DFT results

Q: What does r²SCAN+rVV10 and r²SCAN give for CaAs2S4 (P1)?
A: The wavenumber of the most intense infrared band is 272 1/cm, the maximum IR mode intensity is 777 km/mol, the IR intensity summed over all modes is 2869 km/mol and the highest polar LO phonon frequency is 431 1/cm.